{"compound": "rhombohedral Pb3CdSSe3", "space_group": "R3m, no. 160", "system": "-2% biaxial strain in the (0001) plane", "method": "DFT (PBEsol)", "strain perpendicular to the (0001) plane [%]": 2.247}
{"compound": "rhombohedral ordered Hg0.5Zn0.5S0.5Se0.5", "space_group": "R3m, no. 160", "system": "-1% biaxial strain in the (0001) plane", "method": "DFT (PBEsol)", "strain perpendicular to the (0001) plane [%]": 0.786}
{"compound": "rhombohedral PbSnSTe", "space_group": "R3m, no. 160", "system": "+1.2% biaxial strain in the (0001) plane", "method": "DFT (PBEsol)", "strain perpendicular to the (0001) plane [%]": -1.300}
{"compound": "rhombohedral ordered In0.8Ga0.2P0.6As0.4", "space_group": "R3m, no. 160", "system": "-2.4% biaxial strain in the (0001) plane", "method": "DFT (PBEsol)", "strain perpendicular to the (0001) plane [%]": 1.474}
{"compound": "trigonal Au3Bi3In2Sn", "space_group": "P3m1, no. 156", "system": "+1% biaxial strain in the (0001) plane", "method": "DFT (PBE)", "strain perpendicular to the (0001) plane [%]": -1.254}
{"compound": "trigonal TiMoN2", "space_group": "P3m1, no. 156", "system": "-3% biaxial strain in the (0001) plane", "method": "DFT (PBE)", "strain perpendicular to the (0001) plane [%]": 1.511}
{"compound": "hexagonal Mo3InTe3", "space_group": "P6_3/m, no. 176", "system": "+3% biaxial strain in the (0001) plane", "method": "r2SCAN meta-GGA", "strain perpendicular to the (0001) plane [%]": -0.557}
{"compound": "Tl3ClBr2", "space_group": "P-6m2", "system": "+2.4% biaxial strain in the (0001) plane", "method": "DFT (PBE)", "strain perpendicular to the (0001) plane [%]": -2.061}